Calculated properties

Calculations on TaW2Mo [Immm] with EAM (force field) yield a bulk modulus of 259 GPa.